First-principles data

Q: What does HSE12s give for NiCu2Sn2 [P-6m2] (on the lattice of PdCu2Sn2)?
A: The N(E) within ~0.2 eV of EF is 0.246 states/eV per atom.

Task: estimate the HSE06 result for CsIBr2 [P6_3/mmc, No. 194].
Answer: volume 62.6 Å³ per atom

Q: What does LDA give for SnWMoS6 (tin tungsten molybdenum sulfide) [Cm, No. 8]?
A: The calculated energy band gap is 0.28 eV.

Q: What does BEEF-vdW give for the Sr-Pt-Pb compound SrPtPb3 [I4mm, No. 107] (P = 5 GPa)?
A: The N(E) within ~0.2 eV of EF is 0.361 states/eV per atom.

Task: estimate the GGA-PBEsol result for PbZn2SeTe2 [Cm, No. 8].
Answer: volume 30.4 Å³ per atom

Task: estimate the TPSS result for ScAsO4 [P2/c, No. 13] (remark: doubtful: it includes the strain energy of another functional's geometry).
Answer: E_f -2.20 eV/atom

Task: estimate the HISS result for ordered Ga0.5Al0.5Sb [C2/m, No. 12].
Answer: calculated lowest direct band-gap energy E_dir 1.224 eV

Q: What does PET-OMAD-S (machine-learned potential) give for YZrGe (yttrium zirconium germanide) [P4/nmm, No. 129]?
A: The B0 is 80 GPa.

Q: What does PET-OMAD-S (machine-learned potential) give for ordered Hg0.2Zn0.8S [I-4, No. 82]?
A: The E_f is -0.69 eV/atom.

Task: estimate the PET-MAD-S 1.6 (machine-learned potential) result for Ba2SrPbSe4 (barium strontium lead selenide) [P2/m, No. 10].
Answer: E_f -1.97 eV/atom

Q: What does B3LYP+SOC give for AlB3Sb2As2 [Cm] (remark: doubtful: it includes the strain energy of another functional's geometry)?
A: The formation energy referenced to the Cm phases of AlB3As4 and AlB3Sb4 is 94.30 meV atom⁻¹.

Q: What does r²SCAN give for Tl2SnHg2Te4 (thallium tin mercury telluride) [C2/m, No. 12]?
A: The hole eff. mass (directional harmonic avg.) is 0.334 m_e.